Calculated properties

The Hᵢ–Ti_Hf complex in HZO (HfZrO₄) (Pc, No. 7) (polar orthorhombic phase, Hf and Zr in alternate (001) planes, charge 0, spin 1/2, about C1 symmetry, nucleus: H with 1 O at 0.97 Å, 1 Ti at 2.30 Å and 1 Zr at 2.44 Å, part of the defect, 2.3 Å from the atom with the most spin) was studied in DD-PBE0 on HSE06 geometries, where its isotropic ¹H hyperfine coupling a equals 4.47 MHz, its axial ¹H hyperfine coupling b (A∥ = a + 2b) equals 6.78 MHz and its net spin on the atom (in its Voronoi cell) equals 0.011 electrons.

gaseous Sc(SH)3 (name: tris(sulfanyl)scandium) was studied in G0W0@ωB97X-D3(BJ)//ωB97X-D3(BJ) (remark: not checked against measurements), where its binding energy of occupied level 7 (counted from the highest, with levels of like energy grouped) equals 21.9 eV.

Within r²SCAN+rVV10, the band of the antisymmetric deformation of GeH3 bonded to Ge (2 modes per cell) at the reacting site after the step Ge2H6(g) → Ge2H5* + H* (at the two atoms of one dimer (bare Si and bare Si)) on otherwise H-covered Si(001)-2×1 (2.4 nm² cell) (remark: not checked against measurements; the product may have lower forms) is found to have an infrared intensity (per cell, field normal to the surface) of 21 km/mol.

Cr_Sn in cassiterite (stannic oxide) (charge 0, spin 1, approx. D2h) was studied in PBEsol on HSE06 geometries, where its net spin on all the Cr atoms equals 1.95 electrons, its net spin on all the O atoms equals 0.00 electrons and its net spin on all the Sn atoms equals 0.05 electrons.